DFT results

r²SCAN with spin–orbit coupling gives electrons in SeO2 in P212121 a max. power factor/τ (T = 300 K) of 20 ×10¹⁰ W/(m K² s), a max. power factor/τ (T = 600 K) of 46 ×10¹⁰ W/(m K² s) and a max. power factor/τ (T = 900 K) of 60 ×10¹⁰ W/(m K² s).